* beta-moly disilicide, (0001)-oriented surface, 4.4 Å thick film: PET-OMat-S (machine-learned potential) surface energy 1.9 J/m2
* HfZrH4 [C2/m], (010)-oriented surface, 7.0 Å thick film: r²SCAN+rVV10 (remark: doubtful: it includes the strain energy of another functional's geometry) surface energy 2.1 J/m2